{"formula": "NbSi2", "sg": "P6222", "case": "Mg on Si's site, rich limits set by the pure elements or spontaneous vacancies, ignoring other compounds", "xc": "optB86b-vdW on r2SCAN geometries", "remark": "not checked against measurements", "Mg impurity formation energy in the Nb-rich limit, referenced to bulk Mg [eV]": 0.53, "Mg impurity formation energy in the Si-rich limit, referenced to bulk Mg [eV]": 1.33}
{"formula": "interstitial Ir atom in organosilicate glass (SiCOH) with one methyl per three Si atoms", "case": "charge state -1, E_F at midgap, averaged over the lowest-energy site of each cell", "xc": "r2SCAN+rVV10 on r2SCAN geometries", "remark": "not checked against measurements; the glass is a bond-switching model", "E_sol (ref. bulk Ir) [eV]": 4.93, "solution energy relative to an isolated Ir atom [eV]": -2.65}
{"formula": "Ni2Al3", "sg": "P-3m1", "case": "Pd on Ni's site", "xc": "optB86b-vdW on r2SCAN geometries", "remark": "not checked against measurements", "Pd impurity formation energy, referenced to bulk Pd and bulk Ni [eV]": -0.17}
{"formula": "WSi2", "sg": "I4/mmm", "case": "interstitial Cl, most stable site, Cl next to 2 W and 6 Si, Cl taken from Cl2 gas", "xc": "r2SCAN+rVV10 on rescaled r2SCAN geometries", "remark": "not checked against measurements", "solution energy E_sol excluding zero-point energy [eV]": 8.76, "solution energy including r2SCAN zero-point energy [eV]": 8.82}
{"formula": "niobium(III) nitride", "sg": "P6̄m2", "case": "Sb at the N position, chemical-potential range limited by precipitation of the pure elements or by vacancies forming spontaneously, without other compounds as competing phases", "xc": "optB86b-vdW on r2SCAN geometries", "remark": "not checked against measurements", "Sb impurity formation energy in the Nb-rich limit, referenced to bulk Sb [eV]": 7.41, "Sb impurity formation energy in the N-rich limit, referenced to bulk Sb [eV]": 10.08}
{"formula": "excess Ru atom in non-crystalline La₂Hf₂O₇", "case": "charge state +4, E_F at midgap, averaged over the lowest-energy site of each cell", "xc": "DD-PBE0 on r2SCAN geometries", "remark": "not checked against measurements; a learned potential made the glass", "solution energy relative to an isolated Ru atom [eV]": -2.09}
{"formula": "AlMo₃", "sg": "Pm3̄n", "case": "Mn at the Al position", "xc": "RPBE on r2SCAN geometries", "remark": "not checked against measurements", "Mn impurity formation energy, referenced to bulk Mn and bulk Al [eV]": 1.26}
{"formula": "dimolybdenum nitride", "sg": "I4₁/amd", "case": "Sc at the Mo position", "xc": "PBEsol on r2SCAN geometries", "remark": "not checked against measurements; the host's order may not be its lowest; the perfect host can distort, which makes this less sure; may not be converged with the cell's size", "Sc impurity formation energy, referenced to bulk Sc and bulk Mo [eV]": -2.28}
{"formula": "N₆Ta₅", "sg": "P6₃/mcm", "case": "Zn at the N position", "xc": "DFT-r2SCAN", "remark": "not checked against measurements; the ideal crystal is unstable in this method", "solution energy of Zn relative to bulk Zn and N₂ [eV]": 3.86}
{"formula": "LaAlO₃ glass", "case": "one Kr atom, lowest-energy site in one cell, centered 2.52 Å from the nearest atom of the pristine glass, shortest contact Kr–O 2.76 Å", "xc": "rev-vdW-DF2 on r2SCAN+rVV10 geometries", "remark": "not checked against measurements; a learned potential made the glass", "ΔE_sol (free gas → dissolved state, negative if exothermic) [eV]": 1.35}
{"formula": "Al", "sg": "Fm-3m", "case": "interstitial Br, most stable site, Br next to 4 Al, Br taken from Br2 gas", "xc": "PBEsol on rescaled r2SCAN geometries", "remark": "not checked against measurements; the small cell strains the interstitial, raising its energy", "solution energy E_sol excluding zero-point energy [eV]": 3.91, "solution energy including r2SCAN zero-point energy [eV]": 3.94}
{"formula": "excess Zn atom in non-crystalline SrTiO₃", "case": "charge state +2, E_F at midgap, averaged over the lowest-energy site of each cell", "xc": "HSE06 on r2SCAN geometries", "remark": "not checked against measurements; a learned potential made the glass", "solution energy relative to an isolated Zn atom [eV]": -2.28}
{"formula": "an extra Ir atom in amorphous Ta2O5", "case": "charge -1, Fermi level at mid-gap, mean over cells' lowest sites", "xc": "DFT-r2SCAN", "remark": "not checked against measurements; a learned potential made the glass", "E_sol (ref. bulk Ir) [eV]": 3.87, "solution energy relative to an isolated Ir atom [eV]": -3.23}
{"formula": "titanium carbosilicide", "sg": "P6₃/mmc", "case": "Re at the Si position", "xc": "DFT-r2SCAN", "remark": "not checked against measurements", "Re impurity formation energy, referenced to bulk Re and bulk Si [eV]": 1.41}
{"formula": "interstitial Pb in a-SiN:H with 20 at.% H", "case": "charge state +2, E_F at midgap, averaged over the lowest-energy site of each cell", "xc": "r2SCAN+rVV10 on r2SCAN geometries", "remark": "not checked against measurements; the glass is a bond-switching model; the guest binds to a flaw of the glass in some cells", "E_sol (ref. bulk Pb) [eV]": 2.14, "solution energy relative to an isolated Pb atom [eV]": -0.96}
{"formula": "RhAl", "sg": "Pm-3m", "case": "interstitial S, most stable site, S next to 2 Al and 4 Rh, S taken from S2 gas", "xc": "r2SCAN+rVV10 on rescaled r2SCAN geometries", "remark": "not checked against measurements; the small cell strains the interstitial, raising its energy", "solution energy E_sol excluding zero-point energy [eV]": 5.06, "solution energy including r2SCAN zero-point energy [eV]": 5.11}